First-principles data

At the PBEsol level, a neutral La interstitial in La2LuYO6 [Pm] (30-atom cell, from the pure elements) shows an E_form of 5.9 eV.